Calculated properties

tetragonal CaPt3P (I4mm, tetragonal), point defect Ca(i)⁰, 25-atom supercell, elemental reference states by PET-OMat-S (machine-learned potential) (remark: doubtful: the cell, or its vacuum, may be too small for this result) => defect formation energy 2.54 eV
orthorhombic TiHf2NbO8 (Cmmm, orthorhombic), point defect V(O)⁰ (next to 2 Hf and 1 Nb), 24-atom supercell, elemental reference states by DFT (PBEsol) => defect formation energy 6.58 eV
tetragonal HfFePd6 (P4/mmm, tetragonal), point defect Pd(Hf)⁰, 32-atom supercell, elemental reference states by TM (remark: doubtful: it includes the strain energy of another functional's geometry) => defect formation energy 3.39 eV
tetragonal La2Zn3GaGe4 (P-4m2, tetragonal), point defect Ga(Ge)⁰ (site 2 of 3), 30-atom supercell, elemental reference states by DFT (PBEsol) => defect formation energy -0.17 eV
orthorhombic YbCu4Al8 (Immm, orthorhombic), point defect Cu(Al)⁰ (10-fold site), 26-atom supercell, elemental reference states by r2SCAN meta-GGA => defect formation energy -0.36 eV
Pb3SnSe4 (Pmn21), neutral Pb-on-Se antisite (site 3 of 3), 32-atom cell, from the pure elements by r2SCAN+rVV10 (remark: doubtful) => defect formation energy 2.42 eV
tetragonal Zr4N3 (I4/mmm, tetragonal), point defect O(i)⁰, 35-atom host supercell, N-rich regime by DFT (PBEsol) => defect formation energy -5.18 eV
MnFePt2Ni12 (P4/mmm), neutral Ni vacancy (next to 2 Fe, 8 Ni and 2 Pt), 32-atom cell, from the pure elements by r2SCAN meta-GGA (remark: doubtful: it includes the strain energy of another functional's geometry) => defect formation energy 1.35 eV
monoclinic CaLaN4 (C2, monoclinic), point defect V(La)⁰, 24-atom supercell, elemental reference states by r2SCAN+SOC (remark: doubtful: it includes the strain energy of another functional's geometry) => defect formation energy 4.42 eV
Sc6Ir5Pt (Cmmm), neutral Sc vacancy (next to 7 Ir, 1 Pt and 6 Sc), 36-atom cell, from the pure elements by r2SCAN+SOC (remark: doubtful: it includes the strain energy of another functional's geometry) => defect formation energy 3.92 eV
SnPt3SSe7 (P3m1), neutral Pt vacancy (site 3 of 3), 48-atom cell, from the pure elements by HSE06+D3(BJ) (remark: doubtful: it includes the strain energy of another functional's geometry) => defect formation energy 4.45 eV
Na2PbMnCl6 (R3), neutral Mn-on-Cl antisite (site 2 of 2), 30-atom cell, from the pure elements by PET-OMat-S (machine-learned potential) => defect formation energy 5.36 eV
triclinic ordered Sn0.1Ge0.2Si0.7 (P1, triclinic), point defect V(Ge)⁰ (site 2 of 2), 30-atom supercell, elemental reference states by SevenNet-0 (machine-learned potential) => defect formation energy 1.85 eV
cubic Ti5Rh3 (Im-3m, cubic), point defect Rh(Ti)⁰ (next to 8 Ti), 32-atom host supercell, Rh-rich regime by DFT (PBEsol) => defect formation energy -2.22 eV
rhombohedral LaNiAl4Ge2 (R-3m, rhombohedral), point defect V(Ge)⁰, 32-atom supercell, elemental reference states by AM05 (remark: doubtful: it includes the strain energy of another functional's geometry) => defect formation energy 2.15 eV
tetragonal CuAl2Se4 (P-42m, tetragonal), point defect V(Se)⁰, 28-atom supercell, elemental reference states by PET-OMat-S (machine-learned potential) => defect formation energy 1.47 eV
tetragonal Ti2MnPt2CuAl2 (P-4m2, tetragonal), point defect V(Cu)⁰, 32-atom supercell, elemental reference states by rev-vdW-DF2 (remark: doubtful: it includes the strain energy of another functional's geometry) => defect formation energy 0.01 eV
orthorhombic W2TiMoSe8 (Pmm2, orthorhombic), point defect W(i)⁰, 24-atom supercell, elemental reference states by optB88-vdW (remark: doubtful: it includes the strain energy of another functional's geometry) => defect formation energy 2.59 eV
orthorhombic ordered CdS0.875Se0.125 (Pmm2, orthorhombic), point defect V(S)⁰ (site 2 of 5), 32-atom supercell, elemental reference states by r2SCAN meta-GGA => defect formation energy 3.18 eV
Be12Mo (I4/mmm), neutral Be vacancy (12-fold site), 52-atom cell, Mo-rich by HSE06 hybrid DFT (remark: doubtful: it includes the strain energy of another functional's geometry) => defect formation energy 1.74 eV
BaLaAuTe3 (Cmcm), neutral Au-on-La antisite, 36-atom cell, from the pure elements by r2SCAN meta-GGA => defect formation energy 6.60 eV
hexagonal Pd2Au3AgIn3 (P-62m, hexagonal), point defect Ag(In)⁰, 27-atom supercell, elemental reference states by r2SCAN meta-GGA => defect formation energy 0.17 eV
LaNiRuGe2 (I-4m2), neutral Ru-on-Ge antisite, 25-atom cell, from the pure elements by r2SCAN meta-GGA => defect formation energy 1.87 eV
TaWSi (Pnma), neutral W vacancy, 24-atom cell, from the pure elements by MACE-MPA-0 (machine-learned potential) => defect formation energy 1.66 eV
monoclinic TaNbMoP3 (Cm, monoclinic), point defect V(P)⁰ (next to 3 Mo, 2 Nb and 1 Ta), 36-atom supercell, elemental reference states by PET-OMat-S (machine-learned potential) => defect formation energy 3.45 eV
tetragonal SrLa3Au4 (P4/mmm, tetragonal), point defect Sr(La)⁰ (site 3 of 3), 32-atom supercell, elemental reference states by r2SCAN meta-GGA => defect formation energy 0.12 eV
Mg3Cd5S6Se2 (Cm), neutral Li interstitial, 32-atom cell, from the pure elements by rev-vdW-DF2 (remark: doubtful: it includes the strain energy of another functional's geometry) => defect formation energy 0.20 eV
rhombohedral ordered Si0.5Ge0.125Sn0.375 (R3, rhombohedral), point defect V(Si)⁰ (next to 1 Ge and 3 Sn), 32-atom supercell, elemental reference states by r2SCAN meta-GGA => defect formation energy 0.77 eV
tetragonal Rb2NbBr4I2 (I4/mmm, tetragonal), point defect V(Rb)⁰, 36-atom supercell, elemental reference states by rev-vdW-DF2 (remark: doubtful: it includes the strain energy of another functional's geometry) => defect formation energy 2.99 eV
tetragonal BaCaCuBiO5 (P4mm, tetragonal), point defect Ca(Ba)⁰, 36-atom supercell, elemental reference states by SCAN+rVV10 (remark: doubtful: it includes the strain energy of another functional's geometry) => defect formation energy 0.40 eV
monoclinic MgAg2MnO4 (P2/m, monoclinic), point defect V(Ag)⁰ (site 1 of 2), 32-atom supercell, elemental reference states by r2SCAN meta-GGA => defect formation energy 2.00 eV
Pt2SSe3, neutral Se vacancy (site 2 of 6) in a sheet, 36-atom cell, from the pure elements by WC (remark: doubtful: it includes the strain energy of another functional's geometry) => defect formation energy 1.84 eV